## hydroxylated α-cristobalite SiO₂(101) (4.9 single silanols/nm²), reaction O-H* + MoO2Cl2 → O-MoO2Cl* + HCl at a full inhibitor layer of (dimethylamino)trimethylsilane (bound by SiMe3(NMe2) + H* → SiC3H9* + C2H7N; 2.5 per nm²), 1.63 nm² supercell
r2SCAN+rVV10 results
length of the reacting H–Cl bond in the transition-state structure: 1.72 angstrom
length of the reacting Mo–O bond in the transition-state structure: 1.99 angstrom
shortest of 3 reacting O–H distances in the TS geometry: 1.03 angstrom
reacting oxygen–hydrogen distance at the transition state, longest of 3: 1.60 angstrom
length of the reacting Mo–Cl bond in the transition-state structure: 2.66 angstrom